DFT results

According to PBEsol, Zr2AuCu in P4/mmm has a bulk modulus B_0 of 140 GPa.

According to PET-OMAD-S (machine-learned potential), AgAlGeS4 in I-4 has a bulk modulus B_0 of 39 GPa.

According to PBEsol, ordered In0.5Ga0.5As0.25Sb0.75 in Pmm2, no. 25 has a bulk modulus B_0 of 50 GPa.

At the PBEsol level, In2GaAsP2 in Cm, no. 8 shows a bulk modulus B_0 of 46 GPa.